First-principles data

[harmonic transition-state theory on r2SCAN+rVV10//rev-vdW-DF2] cyclo[C(CH(CH3)2)CH2CH2CH(CH3)CHCH]* → cyclo[C(CH(CH3)2)CH2CH2C(CH3)CHCH]* + H* on Ru(0001) (remark: the same calculation in rev-vdW-DF2 missed its lab check on barriers): log10 of the forward rate constant in s⁻¹ at 200 °C = 7.6, log10 of the forward rate constant in s⁻¹ at 300 °C = 8.7, log10 of the forward rate constant in s⁻¹ at 400 °C = 9.4, log10 of the reverse rate constant in s⁻¹ at 300 °C, per site at unit coverages = 5.6
[harmonic transition-state theory on RPBE//rev-vdW-DF2] *MoCl4 + *Zn → *MoCl3 + *ZnCl on Mo(110) (remark: only an estimate, as no saddle converged): common logarithm of the rate constant of the forward reaction in s⁻¹ per site, at 200 °C and unit coverages = 6.0, common logarithm of the rate constant of the forward reaction in s⁻¹ per site, at 300 °C and unit coverages = 7.4, common logarithm of the rate constant of the forward reaction in s⁻¹ per site, at 400 °C and unit coverages = 8.4, log10 of the reverse rate constant in s⁻¹ at 300 °C, per site at unit coverages = 11.7